Calculated properties

SiC (P63mc), Nb_Si at the Si core of the Frank partial bounding an intrinsic stacking fault, 4H polytype, Burgers vector 1/4[0001], line along ⟨11-20⟩, fault plane (0001), lowest core structure found, one defect per 12.3 Å of line by HSE06 on r2SCAN geometries (remark: not checked against measurements) → equilibrium charge state q at the dislocation core for E_F = E_VBM + E_g/2 1 e, stable q (bulk site, E_F − E_V = E_g/2) 1 e, Fermi level above the bulk VBM at which the defect at the core changes between charge states +1 and 0 1.59 eV, Fermi level above the bulk VBM at which the defect at the core changes between charge states 0 and -1 2.22 eV, (+1/0) transition level above the bulk valence band maximum for the defect in bulk material 2.09 eV, (0/-1) transition level above the bulk valence band maximum for the defect in bulk material 2.82 eV